Computed values

Within r2SCAN+rVV10, PuOBr2 in Immm is found to have a calculated direct band gap of 1.18 eV and a bandgap calculated with spin–orbit coupling (SOC) of 0.55 eV.
Within DFT (r2SCAN), monoclinic ZrSc2 in #12 is found to have a magnetic moment of 0.20 μB per atom.